First-principles data

harmonic transition-state theory on optB88-vdW//rev-vdW-DF2 predicts that the reaction Ru(dmbd)(CO)2* → Ru(CO)2* + dmbd* on Ru(10-11) (dmbd: 2,3-dimethylbutadiene) (remark: the same calculation in rev-vdW-DF2 missed its lab check on barriers; DFT didn't follow the whole path) has a log10 of the forward rate constant in s⁻¹ (200 °C) of 4.6, a log10 of the forward rate constant in s⁻¹ (300 °C) of 5.9, a log10 of the forward rate constant in s⁻¹ (400 °C) of 6.8 and a log10 of the backward rate constant in s⁻¹ (300 °C, per site at unit coverages) of 2.2.

harmonic transition-state theory on r2SCAN+rVV10//rev-vdW-DF2 gives the step Mo(CH₂CHCH₂)* + H* ⟶ CH₃CHCH₂* + Mo* on the Mo(321) slab (remark: the same calculation in rev-vdW-DF2 missed its lab check on barriers; the saddle is only one stage's, and another may be higher; DFT didn't follow the whole path) a log10 of the forward rate constant in s⁻¹ (200 °C, per site at unit coverages) of -1.0, a log10 of the forward rate constant in s⁻¹ (300 °C, per site at unit coverages) of 1.5, a log10 of the forward rate constant in s⁻¹ (400 °C, per site at unit coverages) of 3.3 and a log10 of the backward rate constant in s⁻¹ (300 °C, per site at unit coverages) of 9.9.